Calculated properties

Task: estimate the HSE result for KTlCu4Nb2S8 (Pm).
Answer: K–neighbour distance averaged over the 19 closest atoms 3.975 Å and Tl–neighbour distance averaged over the 19 closest atoms 3.980 Å